{"compound": "otherwise hydrogen-saturated 2×1 silicon (001) surface", "system": "band of the Si-H stretch of SiH2 bonded to two Si (the higher in wavenumber of 2 such; one mode per cell) at the reacting site before the step Cl* + H* → HCl(g) (with one atom from each of two neighbouring top atoms that aren't dimerised (SiH-Cl and SiH-H); each site atom also has an outer H), 2.4 nm² cell", "method": "rev-vdW-DF2", "remark": "not checked against measurements", "infrared intensity per cell for polarization perpendicular to the surface [km/mol]": 3.1}
{"compound": "hydroxylated α-cristobalite SiO2(101) (single silanols, 4.9 OH/nm²)", "system": "band of the bend of OH bonded to Hf and Si (one mode per cell) at the reacting site after the step Hf-O-H* + HfCl4 → Hf-O-HfCl3* + HCl (earlier: HfCl4 binds at O-H and loses Cl as HCl, then H2O replaces the grafted group's Cl with OH, releasing HCl (three times)), 1.6 nm² cell", "method": "rev-vdW-DF2", "remark": "not checked against measurements; the product may have lower forms", "infrared intensity per cell for polarization perpendicular to the surface [km/mol]": 110}